Computed values

When S trapped at a vacancy of Si in tantalum silicide (TaSi$_2$) [P6$_2$22, No. 180] is calculated with PBEsol on rescaled r²SCAN geometries (remark: not checked against measurements), the log10 of the vacancy concentration per host atom required to trap 50% of the S at 100 °C is -85.7, the log10 of the vacancy concentration per host atom required to trap 50% of the S at 400 °C is -47.5 and the log10 of the vacancy concentration per host atom required to trap 50% of the S at 800 °C is -29.7.
When S trapped at a vacancy in Al [Fm$\bar{3}$m, No. 225] is calculated with r²SCAN+rVV10 on rescaled r²SCAN geometries (remark: not checked against measurements), the log10 of the vacancy concentration per host atom required to trap 50% of the S at 100 °C is -30.7, the log10 of the vacancy concentration per host atom required to trap 50% of the S at 400 °C is -17.8 and the log10 of the vacancy concentration per host atom required to trap 50% of the S at 800 °C is -11.8.
We ran PBEsol on rescaled r²SCAN geometries on S trapped at a vacancy of C in tantalum carbide (TaC) [Fm$\bar{3}$m, No. 225] (remark: not checked against measurements; the small cell strains the interstitial, raising its energy) and found that its log10 of the vacancy concentration per host atom required to trap 50% of the S at 100 °C is -78.1, its log10 of the vacancy concentration per host atom required to trap 50% of the S at 400 °C is -43.0 and its log10 of the vacancy concentration per host atom required to trap 50% of the S at 800 °C is -26.7.
We ran DFT (r2SCAN) on S trapped at a vacancy of Ti in TiC [Fm-3m] (remark: not checked against measurements; the lowest interstitial has a host atom off its site, which may take a high barrier to reach; in the undisturbed crystal it would dissolve less, bind to vacancies much more strongly and perhaps move faster; the lone vacancy reconstructs, with host C displaced off the lattice sites) and found that its log10 of the vacancy concentration per host atom required to trap 50% of the S at 100 °C is -49.3, its log10 of the vacancy concentration per host atom required to trap 50% of the S at 400 °C is -26.9 and its log10 of the vacancy concentration per host atom required to trap 50% of the S at 800 °C is -16.5.